Simulation summary

[LDA on r2SCAN+rVV10 geometries] a shorted capacitor of polar (Pca21) Hf0.5Zr0.5O2 (001) between Mo(111) electrodes, 8 cation planes thick, ordered alloy, bcc Mo strained to fit the film, abrupt single-domain model, polarization counted from cubic fluorite (remark: not checked against measurements; the electrode is strained by up to 6.3%; an electrode reconstructed): internal electric field along the film normal (positive along the polarization) = 5.8 MV/cm